First-principles data

silver selenate (space group Fddd, no. 70), (001) face, t_film = 15.7 Å
functional: PBEsol
surface energy per unit area: 0.35 J/m²

YScGe₂ (space group Pmc2₁, no. 26), neutral Vac(Ge) defect (next to 2 Ge, 3 Sc and 4 Y), 32-site supercell
functional: PBEsol
density of electronic states g(E) within roughly 0.4 eV on either side of the Fermi level: 0.598 states/eV per atom

W2Fe3P (space group P63/mmc), (10-10) surface, 12.3 Å film
functional: r²SCAN
density of electronic states g(E) within roughly 0.2 eV on either side of the Fermi level: 0.589 states/eV per atom
degree of spin polarisation around EF: -10.55 %
max. atomic spin moment ms: 2.914 μ_B

YAlNb2O8 (space group C2)
functional: PBEsol
B0: 202 GPa

ordered Sr₀.₂₅Ca₀.₇₅Cu (space group P3m1, no. 156)
functional: r²SCAN
mean atomic volume: 27.6 Å³/atom

Mg₄Ag₃In (space group P4/mmm, no. 123)
functional: HSE06
density of electronic states g(E) within roughly 0.4 eV on either side of the Fermi level: 0.234 states/eV per atom

Y₄AgAl₃ (space group P4/mmm, no. 123), (110) face, t_film = 7.5 Å
functional: r2SCAN+SOC
remark: doubtful: it includes the strain energy of another functional's geometry
surface energy per unit area: 1.18 J/m²

hafnium disulfide (space group Fd3̄m, no. 227), (001) face, t_film = 7.7 Å
functional: PBEsol
IP: 5.74 eV

Mn12Si3Ge (space group Pm-3m)
functional: MACE-MPA-0 (machine-learned potential)
polycrystalline shear wave velocity: 3.244 km s⁻¹
θD from elastic constants: 481.3 K

Co₃Cu₄ (space group R3m, no. 160), (112̄0) face, t_film = 5.0 Å
functional: r²SCAN
theoretical band gap Eg: 0.00 eV

LaAl₃Si (space group I4mm, no. 107), neutral Al(Si) defect, pure-element reservoirs, 25-atom supercell
functional: PBEsol
formation energy E_f: 0.26 eV

ordered InP₀.₄Sb₀.₆ (space group Cm, no. 8), neutral Sb(In) defect (site 3 of 5), 40-site supercell
functional: r2SCAN+D4
remark: doubtful
net spin magnetisation per cell: 0.222 μ_B
max. atomic spin moment ms: 0.059 μ_B

VTeI (space group P2₁/m, no. 11), atomically thin sheet, 1L
functional: r2SCAN+D3(BJ)
IP: 5.44 eV

Ag2HgSnSeSTe2 (space group Cm)
functional: vdW-DF-cx
remark: doubtful: it includes the strain energy of another functional's geometry
ΔE_mix vs. Fmm2 Ag₂HgSnSe₂Te₂ and Fmm2 Ag₂HgSnS₂Te₂: -2.292 meV atom⁻¹

Ba4MgAg2 (space group P63/mmc), Cu substituting for Ag, 1 in 12
functional: BEEF-vdW
density of electronic states g(E) within roughly 0.4 eV on either side of the Fermi level: 0.985 states/eV per atom

Au₂Ag₃ (space group Fdd2, no. 43), (010) face, t_film = 10.5 Å
functional: r2SCAN+SOC
remark: doubtful: it includes the strain energy of another functional's geometry
surface energy per unit area: 0.94 J/m²